First-principles data

orthorhombic Ta2VCN2(010) surface (Amm2, orthorhombic), 4.5 Å film | DFT-PBE | electron work function 4.05 eV
1T-TiSe2 (P-3m1), sheet, 5 layers | PBE+D3(BJ) | electron work function 5.33 eV
SiS2, In substituting for Si in a sheet, 1 in 8 | PBE+D3 (remark: doubtful) | electron work function 6.52 eV
iron monoboride, film, in (001) orientation,, about 7 Å thick, with Ga for the outermost B | RPBE | electron work function 4.05 eV